Calculated properties

According to DFT (r2SCAN), BiCuMg₃₀O₃₂ (space group No. 123) has a Bader volume averaged over Bi sites of 15.0 Å3, a Bader volume averaged over Cu sites of 10.6 Å3, a Bader volume averaged over Mg sites of 4.5 Å3 and a Bader volume averaged over O sites of 14.2 Å3.
According to r2SCAN+U, Co₂O₁₀P₃ (space group No. 15) has a Bader volume averaged over Co sites of 9.8 Å3, a Bader volume averaged over P sites of 2.9 Å3 and a Bader volume averaged over O sites of 16.2 Å3.